Calculated properties

| formula | symmetry | functional | volume per atom [Å³/atom] |
|---|---|---|---|
| CdI | R-3m, #166 | r2SCAN+rVV10 | 37.0 |
| CH2B3N3 | Pmm2 | r2SCAN+rVV10 | 8.1 |